| crystal | symmetry | system | method | remark | result |
|---|---|---|---|---|---|
| amorphous In-Ga-Zn oxide (In:Ga:Zn = 1:3:6) | - | O atom (bonded to 4 Zn; 2.97 Å from the defect) at an O vacancy holding one H (charge +1; as H on metal; the missing O was bonded to 1 Ga and 3 Zn; nearest metals Zn at 1.7 Å, Zn at 1.9 Å, Zn at 2.2 Å, Ga at 2.9 Å and Zn at 2.9 Å) | DFT (r2SCAN) | such values missed their lab check; a learned potential made the glass | NQCC C_Q for ¹⁷O 1.77 MHz; quadrupole asymmetry parameter η 0.74 |
| β-ZrF₄(1̄11) surface | - | reaction Zr* + 4 F* + C2H6(g) → Zr vacancy + ZrF3(C2H5)(g) + HF(g) at a top Zr atom (originally bonded to 6 F), cell area 1.80 nm² | RPBE//r²SCAN+rVV10 | r2SCAN+rVV10 missed its lab check on which materials etch | ΔE_overall per atom removed 2.95 eV |
| non-crystalline SiCN hydrogenated to 39 at.% H (cell formula Si₃₆N₂₂C₂₈H₅₄) | - | one Ar atom, most favorable site in one cell, center to nearest glass atom 2.74 Å before insertion, shortest contact after insertion 2.75 Å for Ar–H, no thermal motion | r²SCAN+rVV10 | the glass is a bond-switching model | rigid-host harmonic ω_max of the guest 70 cm⁻¹; harmonic vibrational frequency of the guest's 2nd highest mode with the glass atoms frozen 50 cm⁻¹; rigid-host harmonic frequency ω of guest mode 3 (in descending order of frequency) 40 cm⁻¹ |
| the gas-phase ion-pair formation e⁻ + BH2Me → BHMe⁺ + H⁻ + e⁻ | - | - | PBE0-D3(BJ)//ωB97X-D3(BJ) | not checked against measurements | thermochemical threshold Eth(0 K) 10.74 eV |
| amorphous mixed oxide of indium, gallium and zinc in the atomic proportions 4:2:3 | - | metal atom (of those within 4 Å) whose 1s level changes most at interstitial H (charge +1) | HSE06 on r²SCAN geometries | such values missed their lab check, which had only other elements; a learned potential made the glass; some sites aren't minima in HSE06; some sites include a lasting rearrangement of the glass | mean absolute nuclear quadrupole coupling constant C_Q of indium-115 across 9 sites where that atom is indium 211 MHz; magnitude of the ¹¹⁵In NQCC C_Q, lowest of 9 In-occupied sites 42 MHz; ¹¹⁵In C_Q magnitude (max. of 9 In sites) 366 MHz; site-to-site variation in the absolute ¹¹⁵In quadrupole coupling constant C_Q (1σ, 9 indium sites) 94 MHz; ¹¹⁵In C_Q magnitude (mean of the 5 sites with 5 O neighbors) 219 MHz; ¹¹⁵In C_Q magnitude (mean of the 3 sites with 6 O neighbors) 204 MHz |
| CuAu-ordered GaAlAs₂ | - | boron in an interstitial position (Bᵢ), chemically ordered alloy | hybrid DFT (HSE06) | a lower state may be missing; a further charge may be stable; this method missed its lab check | maximum stable charge state 1 e; minimum stable charge q_min -1 e |
| freestanding anatase (I41/amd) TiO₂ (110) slab with 6 cation layers | - | without adsorbed species | r²SCAN+rVV10 | the same calculation in HSE06 missed its lab check; the k-mesh can miss a band edge | bulk-referenced ionization potential (average of the two surfaces) 7.17 eV |
| alpha-alumina | R3̄c, #167 | vacant aluminum site (VAl), charge +2, spin 3/2, about C1 symmetry, nucleus: Al with 6 O at 1.82 to 2.00 Å, 3.49 Å from the atom with the most spin | DD-PBE0 on HSE06 geometries | a lower, rearranged state exists; the state is in doubt; the isotropic part lacks core polarization | ²⁷Al Fermi contact coupling A_iso -9.43 MHz; axial hyperfine coupling constant b of ²⁷Al with A∥ = a + 2b 0.47 MHz |
| bare Si(001)-2×1 surface with one Ga atom buried just below the reaction site | - | reaction SiH4(g) → SiH3* + H* (dissociative adsorption) at the two atoms of one dimer (bare Si and bare Si), surface supercell of 2.36 nm² | r²SCAN+rVV10 | - | R(Si-Si) in the transition-state geometry, new bond 2.78 Å; transition-state interatomic distance of the H–Si bond made in the reaction 1.58 Å; TS bond length of the Si–H bond that is cleaved 1.76 Å; lower bound on the imaginary vibrational wavenumber of the transition state 188 cm⁻¹ |
| the gas-phase ion-pair formation e⁻ + Zr(NEtMe)4 → Zr(NEtMe)3⁺ (rearranged) + NEtMe⁻ + e⁻ | - | - | B2GP-PLYP-D3(BJ)//ωB97X-D3(BJ) | not checked against measurements | thermochemical threshold Eth(0 K) 7.99 eV |
| alpha-SnO | P4/nmm | Rh on Sn's site | hybrid DFT (HSE06) | - | closest rhodium–oxygen distance, charge state 0 1.96 Å; Rh displacement from the ideal lattice site, charge state 0 0.76 Å; closest rhodium–oxygen distance, charge state -1 2.05 Å; Rh displacement from the ideal lattice site, charge state -1 0.92 Å |
| V_O–F complex near the a-HfO₂/a-InGa₃Zn₂O₈ interface | - | a-InGa₃Zn₂O₈ side of interface 1, d = 2.5 Å | DFT (r2SCAN) | one site in one model; not checked against measurements | E_bind of F (isolated-atom reference, positive = stable against loss of the atom), same charge +1 with and without the atom 5.61 eV |